First-principles data

According to r2SCAN+rVV10, a surface F atom (bonded to 2 Hf; 3.1 Å below the adsorbate-free surface's top heavy atom) beside intact adsorbed TaCl5 on monoclinic HfO$_2$($\bar{1}$11) fluorinated to 18.3 F atoms/nm² (0.76 nm⁻² coverage) (remark: the surface is metastable, as it has a lower form; partly dissociated, with a bond stretched by over 18%; a bond of the surface opens) has a shortest F–Hf bond of 2.06 Å and a maximum F–Hf bond length of 2.07 Å.